[PBE] orthorhombic ordered PtGe0.5Si0.5 (Pmc21, no. 26), (010) surface, film thickness 18.3 Å: surface energy σ = 1.59 J m-2
[PET-OMat-S (machine-learned potential)] rock-salt PbTe (Fm-3m), (110) surface, 4.6 Å film: surface energy σ = 0.15 J m-2
[EAM (force field)] rhombohedral Fe3Co2 (R-3m, no. 166), (0001) surface, film thickness 12.3 Å: surface energy σ = 2.17 J m-2
[SevenNet-0 (machine-learned potential)] fcc cobalt metal, (001) surface, film thickness 8.7 Å: surface energy σ = 2.13 J m-2; vs observed: Co (Fm-3m): mean surface energy 1.95 J/m² (solid at melting point)